Compound	Case	Theory	Remark	Result
CH3NH_ads → CH3N_ads + H_ads on aluminum-terminated theta-phase CuAl2(001)	-	RPBE//rev-vdW-DF2	-	forward barrier E_a,fwd, referenced to the adsorbed reactant 1.22 eV
Σ57 (227)[1-10] symmetric tilt grain boundary in fcc Ir	-	RPBE	the same calculation in r2SCAN missed its lab check	grain-boundary energy, γ_GB 1.284 J/m2
amorphous InGaZnO_x (In/Ga/Zn molar ratio 1/1/4)	O atom (neighbours Ga at 1.82 Å (which has 4 O), Zn at 1.89 Å (4 O), Zn at 1.94 Å (4 O)), pristine, quenched model 4	HSE06 ΔSCF on r²SCAN geometries	not checked against measurements; a learned potential made the glass	O 1s core-level binding energy shift relative to the O average in the defect-free film -0.15 eV
bare Ru(0001) surface	MoO2Cl2 adsorbed on a full inhibitor layer of butanal (bound by butanal → C4H7O* + ½ H2; 3.8 per nm²), less one molecule per cell,, cell footprint 1.57 nm²	rev-vdW-DF2//r²SCAN+rVV10	not checked against measurements	molecular adsorption energy (negative if bound) -2.73 eV
β-Si3N4(0001) (NH2: 6.0 nm⁻², NH: 6.0 nm⁻²)	band of the twist of NH2 bonded to Hf and Si (mixed with the rock of NH2 bonded to Hf and Si; 2 modes per cell) at the reacting site after the step N-H* + Hf(OMe)4 → N-Hf(OMe)3* + MeOH, cell covering 1.5 square nanometres	GGA-PBEsol	not checked against measurements; the product may have lower forms; rough, from few k-points	infrared intensity per cell, sum of the two in-plane polarizations 200 km/mol
gas-phase reaction CoI(CO)4 → CoI(CO)3 + CO	-	CCSD(T)//PBE0-D3(BJ)	a ground state's spin is unsure; a large T1 diagnostic	bond-breaking enthalpy at 298 K 77.7 kJ/mol
fragmentation of gaseous SiHBr2⁺ to SiHBr⁺ and a neutral Br atom	-	ωB97M-V//ωB97X-D3(BJ)	not checked against measurements	dissociation energy at 0 K 3.93 eV
HF2⁻ attack in water that cleaves the Si–O bond of SiF3-OGe(OH)3 (a molecular model of SiGe oxide)	plus 3 explicit H2O, etchant conc. 1 M, proceeding associatively	PBE0-D3(BJ)/SMD//B3LYP-D4	this method missed its lab check; no saddle was found, so a constrained structure stands in for it	ΔG‡(TS1) vs. separated reactants (Si–F formation, 25 °C) 13.6 kJ/mol